Calculated properties

With DFT-PBE, we obtain for WTi3Se5Te2S (P3m1) (remark: doubtful: it includes the strain energy of another functional's geometry) an E_mix (ref. WTi3Se5Te3 and WTi3Se5S3, both P3m1) of 12.95 meV/atom.
Calculations on Bi substituting for S in Y2SSe2 (P-6m2) (under -1% of biaxial strain in the (0001) plane (on the ordered crystal's own axes), 1 in 7) with PBE0 (remark: doubtful) yield a net spin magnetization integrated over the cell of 0.000 μ_B and a highest spin magnetic moment among all atomic sites of 0.000 μ_B.